rev-vdW-DF2 predicts that CH adsorbed on Rh(111) precovered with 11.9 O per nm² (1.01 nm² cell) has a shortest bond from adsorbate C to surface Rh of 1.95 Å and a C-H bond length within the adsorbate of 1.10 Å.